LiScSTe (space group Pmm2) (-3% biaxial strain in the (001) plane, other dimensions held) was studied in DFT (PBEsol), where its frequency of the lowest Γ-point optical mode (negative values denote imaginary frequencies) equals 89.30 cm-1.

cubic TiSrO$_3$ (space group Pm-3m) (at 4 GPa) was studied in DFT (PBEsol), where its frequency of the lowest Γ-point optical mode (negative values denote imaginary frequencies) equals 51.05 cm-1, its average high-frequency dielectric constant equals 6.269, its static refractive index n(0) averaged over directions equals 2.504 and its linear birefringence (e-ray index minus o-ray index) equals 0.000. Experimentally, TiSrO3 (cubic, Pm-3m) at ambient pressure has a refractive index of 2.409 (at 589 nm, synthetic). Experimentally, TiSrO3 (perovskite, Pm-3m) at ambient pressure has an electronic permittivity of 5.2. Experimentally, TiSrO3 (phase not stated) at ambient pressure has a size of the birefringence of 0.001 (single crystal, 99% 18O-substituted, ferroelectric, approximate low-temperature maximum, zero field, rotating analyzer).

Within SevenNet-0 (machine-learned potential), SnGe2Si3N8 (space group Pm) is found to have a frequency of the lowest Γ-point optical mode (negative values denote imaginary frequencies) of 87.54 cm-1.

Within DFT (PBE), AlB2-type ZrB$_2$ (space group P6/mmm) (-3.6% biaxial strain in the (0001) plane, other dimensions held) is found to have a frequency of the lowest Γ-point optical mode (negative values denote imaginary frequencies) of 483.4 cm-1.